First-principles data

Calculations on Sr4MgSe5 (#139) with r2SCAN meta-GGA yield a direction-averaged hole mass mh (harmonic mean) of 0.550 m0.
With DFT (PBEsol), we obtain for Sc2FeGa4Ge2 (I4/mmm) (remark: without LO-TO splitting) a maximum zone-center phonon frequency (no LO-TO splitting) of 314 cm⁻¹.
Calculations on ScAgSe2 (#164) with HSE12 yield a calculated lowest direct bandgap of 2.610 eV.
Calculations on NaAlS2 (#166) (in the unit cell of AgAlS2) with mBJ yield a calculated band gap of 4.00 eV.
With HLE16, we obtain for CsSrBi (#129) (pressure: 2 GPa) a calculated band gap of 1.97 eV.
With r2SCAN meta-GGA, we obtain for In3GaAs2Sb2 (#38) (-2% (010) biaxial strain) a distance from indium to the furthest atom in its first coordination sphere of 2.776 Å and an εzz (z normal to the (010) plane) of 1.394 %.
With SevenNet-0 (machine-learned potential), we obtain for Sc6Sn2N (#164) a bulk modulus of 81 GPa.
With PET-OMAD-S (machine-learned potential), we obtain for LaNiAl (#189) (+1.6% (0001) biaxial strain) a mean atomic volume of 19.6 Å³/atom.
Calculations on CoPtAl2 (P1) with HISS (remark: doubtful: it includes the strain energy of another functional's geometry) yield an E − E(P21 ordering) of 31.14 meV per atom.
With HSE06 hybrid DFT, we obtain for MnCu4S5 (#82) (-2% (001) biaxial strain) a magnetic moment of 0.10 μB/atom.
Calculations on GeCl2F2 (#43) with rev-vdW-DF2 yield an E_f of -1.71 eV atom⁻¹.
With r2SCAN meta-GGA, we obtain for URhSi5 (P4/mmm) a near-Fermi-level density of states (DOS, window half-width ≈ 0.2 eV) of 0.657 states/eV per atom, an elastic stiffness coefficient c11 of 258.4 GPa, an elastic stiffness coefficient c12 of 65.63 GPa, an elastic stiffness coefficient c13 of 95.31 GPa, an elastic stiffness coefficient c33 of 244.3 GPa and an elastic stiffness coefficient c44 of -28.59 GPa.
With r2SCAN meta-GGA, we obtain for Cs5KAs2 (P-6m2) an E_f of -0.42 eV atom⁻¹.
With SG4, we obtain for ZrTa2C (Cmmm) a min. optical phonon freq. at Γ (imag. as negative) of 111.9 cm⁻¹.
With r²SCAN+D3(BJ), we obtain for AgC4P3 (#46) an E_f of 0.90 eV atom⁻¹.
Calculations on PbSnTe2 (#1) with PET-OMat-S (machine-learned potential) (remark: doubtful: it includes the strain energy of another functional's geometry) yield an E − E(Amm2 ordering) of -1.419 meV per atom.